DFT results

compound	space group	case	functional	remark	result
Cs₂TaBr₆	Fm3̄m, No. 225	-	GGA-PBEsol	-	DOS near EF (about ±0.2 eV) 1.016 states/eV per atom; polycrystalline shear modulus in the Voigt-Reuss-Hill approximation 6.72 GPa; Hill-averaged Young's modulus 16.97 GPa; single-crystal elastic constant C11 18.34 GPa; single-crystal elastic constant C12 8.66 GPa; single-crystal elastic constant C44 8.38 GPa
Mo₂Ru₄CuAl	R3̄m, No. 166	(112̄0) surface plane, film 6.4 angstroms in thickness	r²SCAN	-	DOS near EF (about ±0.2 eV) 0.777 states/eV per atom
CaBe2Ge2-type ThCo₂P₂	-	(100) surface plane, film 4.0 angstroms in thickness	GGA-PBEsol	doubtful	DOS near EF (about ±0.2 eV) 0.353 states/eV per atom
Y₄SeS₂	R3̄m, No. 166	(112̄0) surface plane, film 3.8 angstroms in thickness	GGA-PBEsol	-	DOS near EF (about ±0.2 eV) 1.040 states/eV per atom
Mn₅Fe₂Ni₃	Cmmm, No. 65	(110) surface plane, film 6.9 angstroms in thickness	r²SCAN	doubtful: this method may have relaxed the cell to another structure than the given one	DOS near EF (about ±0.2 eV) 0.444 states/eV per atom; spin polarization near the Fermi level -16.92 %; maximum local spin moment 4.048 μB
VMo₂	Cmcm, No. 63	(010) surface plane, film 13.0 angstroms in thickness	r2SCAN+D3(BJ)	doubtful: the k-mesh, or the interpolation on it, may be too coarse	DOS near EF (about ±0.2 eV) 0.671 states/eV per atom
Ca₂AuGa	Amm2, No. 38	(010) surface plane, film 6.1 angstroms in thickness	LDA	-	DOS near EF (about ±0.2 eV) 0.801 states/eV per atom
Au₄GaSnSb₂	I4/mmm, No. 139	(100) surface plane, film 5.6 angstroms in thickness	HISS	doubtful	DOS near EF (about ±0.2 eV) 0.465 states/eV per atom
Ti₂TaNbC₄	P4mm, No. 99	(110) surface plane, film 11.0 angstroms in thickness	GAM	-	DOS near EF (about ±0.2 eV) 0.310 states/eV per atom
SbSe₂	R3̄m, No. 166	two-dimensional structure, 2-layer slab	r2SCAN+rVV10	-	DOS near EF (about ±0.2 eV) 0.640 states/eV per atom
Hf₄GeSi	P4/mcc, No. 124	(101) surface plane, film 10.2 angstroms in thickness	r2SCAN+rVV10+SOC	-	DOS near EF (about ±0.2 eV) 0.556 states/eV per atom
AuInBi	P63mc	(11-20) surface, 9.0 Å film	HSE12s	-	DOS near EF (about ±0.2 eV) 0.286 states/eV per atom
Y₄Ag	I4/mmm, No. 139	(101) surface plane, film 10.4 angstroms in thickness	WC	-	DOS near EF (about ±0.2 eV) 1.563 states/eV per atom
Y₃Au₅	P6̄2m, No. 189	(101̄0) surface plane, film 12.6 angstroms in thickness	r2SCAN+SOC	-	DOS near EF (about ±0.2 eV) 0.664 states/eV per atom
Y3CoAl3Sn2	P-62m	(10-10) surface, 18.6 Å film	r²SCAN	-	DOS near EF (about ±0.2 eV) 0.381 states/eV per atom
In₂GaP₂As	P3̄m1, No. 164	-	HSEsol	-	DOS near EF (about ±0.2 eV) 0.397 states/eV per atom